Calculated properties

[r2SCAN] hexagonal TaN (tantalum nitride) (No. 189), B_i center, another low site, B takes a site of N and pushes that atom out, B next to 5 Ta and 1 N, host N displaced off the lattice sites, 0.06 Å from the nearest ideal N site (remark: rough, from a coarse k-mesh): relaxation volume = 9.7 Å³
[a mean-field microkinetic model on optB88-vdW//rev-vdW-DF2 (worse than guessing on published processes)] Rh(acac)(cod)–purge–N2H4–purge sequence for thermal ALD of Rh on Rh(100), doses: 10 Pa for 2 s then 100 Pa for 10 s, with 5 s purges, acac: acetylacetonate, cod: 1,5-cyclooctadiene (remark: this model missed its lab check; the model has no sink for the precursor's carbon, so any that stays limits growth; no growth of Rh, with solid C favoured; that may be false, as this functional puts deposition too far uphill): net number of Rh atoms deposited per unit area per cycle at 100 °C = 0.00 atoms/nm², net number of Rh atoms deposited per unit area per cycle at 200 °C = 0.00 atoms/nm², net number of Rh atoms deposited per unit area per cycle at 300 °C = 0.00 atoms/nm²
[CCSD(T) with measured sublimation enthalpies and rev-vdW-DF2's formation energy of the solid] reaction ScCl3(g) + 7/2 Si2Cl6(g) → ScSi(s) + 6 SiCl4(g): heat of reaction at 298 K (ΔH) = -0.44 eV
[r2SCAN] rhombohedral GeTe (No. 160), polar rhombohedral structure, in tension along [2-1-10], other stresses relaxed: smallest Christoffel matrix eigenvalue ρv² over all directions at 2.5% tensile strain = 3.6 GPa
[HSE06-D3(BJ)//r2SCAN+rVV10 with a ωB97M-V cluster correction] amorphous SiO2 with 2.1 OSiMe3 and 2.1 OH per nm², etch step (*O)3Si(OH) + HF(g) + NH3(g) → (*O)2SiF(OH) + *OH + NH3(g) (HF breaking the Si-O back bond, with NH3 as the proton's relay), at the Si that starts bonded to O at 1.60, O at 1.61, O at 1.62 and O at 1.65 Å, whose 1.61 Å bond breaks, 1.45 nm² cell (remark: not checked against measurements; a proton is already shared or passed in the adsorbed state; one patch of a glass that a learned potential made; one site of one small amorphous model): total adsorption energy of the two co-adsorbed reactants (negative for exothermic adsorption) = -1.30 eV
[ωB97M-V/C-PCM//B3LYP-D4] F⁻ attack on a Zr(OH)3-OZr(OH)3 cluster representing ZrO2 with Zr–O bond rupture in aqueous medium, 1 further explicit water, etchant at 1 mol/L, a path on which the metal first binds the new group (remark: this method missed its lab check; includes the metal's uptake of water; the metal may hold too few waters; with so few waters the separated reactants lie too high, so the etchant seems too reactive; forms with a further bridge, which can be much lower, were left out): Gibbs free energy change from the separated reactants to the product complex at 25 °C = -60.3 kJ/mol
[HSE06 on r2SCAN geometries] amorphous phase of In-Ga-Zn-O with 3:2:1 cation stoichiometry, O atom (bonded to 2 In and 1 Ga; 2.92 Å from the defect) at an O vacancy (charge 0; the missing O was bonded to 2 In and 1 Ga; nearest metals In at 1.5 Å, In at 1.8 Å, Ga at 2.2 Å, In at 3.6 Å and Ga at 3.7 Å) (remark: such values missed their lab check; a learned potential made the glass; the structure isn't a minimum in HSE06): C_Q(¹⁷O) = 4.29 MHz
[LAK on r2SCAN geometries] amorphous Ga-Zn-O with Ga:Zn = 1:5, Ga atom (bonded to 4 O; 3.88 Å from the defect) at interstitial H (charge -1; as a hydroxyl; nearest metals Zn at 2.5 Å, Zn at 2.5 Å, Zn at 3.3 Å, Zn at 3.4 Å and Zn at 3.6 Å) (remark: such values missed their lab check; a learned potential made the glass; it may ionize in a larger cell; metals trap two of the electrons, and in HSE06 such forms are almost never as stable as charge +1; the sign means little, as η is near 1): ⁷¹Ga quadrupolar coupling constant C_Q = -12.5 MHz
[harmonic transition-state theory on optB88-vdW//rev-vdW-DF2] reaction Ru(cymene)(chd)* → Ru(cyclo[C(CH(CH3)2)CHCHC(CH2)CHCH])(chd)* + H* on Ru(0001) precovered with 7.5 O per nm², 1.59 nm² cell, chd: 1,3-cyclohexadiene, cymene: p-cymene (remark: the same calculation in rev-vdW-DF2 missed its lab check on clean surfaces' barriers; any barrier to entering the layer is left out; may be too fast, as any rise to the separated fragments isn't counted): log₁₀ of the reaction probability per gas-surface collision at 300 °C, without blocking by the layer = 0.0
[HSE06 ΔSCF on r2SCAN+rVV10 geometries] hydroxylated anatase TiO2(001), with 4.7 terminal OH per nm², surface Ti atom (bonded to 5 O, and to F of the adsorbate; 1.5 Å below the adsorbate-free surface's top heavy atom) beside reacted HF (split into F (on Ti) and H (on O)), coverage 0.78 per nm² (remark: its lab check passed, but had no case like this; the real surface's full reconstruction is left out; its calibration, in a metal, may not carry over; other products may be lower; less sure for a transition metal in a compound): Ti 2p3/2 core ionization energy (relative to the vacuum level of the surface with no adsorbate, calibrated using one experimental peak) = 463.74 eV
[r2SCAN] cubic Y2O3 (No. 206), N_O–Si_Y center, charge +1, C1 symmetry, local vibrational mode: the 4th highest of 5 (remark: its lab check passed, but had no case like this): ²⁸Si→³⁰Si isotope shift of the harmonic frequency for the defect's Si atom = -3.0 cm^-1, harmonic wavenumber shift Δν for ¹⁵N-for-¹⁴N substitution at the defect's nitrogen atom = -9.9 cm^-1, harmonic wavenumber shift Δν for ¹⁸O-for-¹⁶O substitution at one oxygen atom 1.69 Å from the defect's silicon = -15.2 cm^-1
[r2SCAN] amorphous In-Ga-O with In:Ga = 2:1, In atom (with a share of the trapped electrons; neighbours O at 2.12, 2.14, 2.20, 2.24 and 2.36 Å; nearest metal Ga at 3.08 Å; 2.83 Å from the defect) at interstitial H (charge -1; as a hydroxyl; nearest metals In at 2.5 Å, Ga at 2.7 Å, In at 2.8 Å, In at 2.8 Å and Ga at 2.9 Å) (remark: such values missed their lab check, which had only other elements; a learned potential made the glass; it may ionize in a larger cell; metals trap two of the electrons, and in HSE06 such forms are almost never as stable as charge +1; includes a lasting rearrangement of the glass): ¹¹⁵In C_Q = 220 MHz, EFG tensor asymmetry = 0.75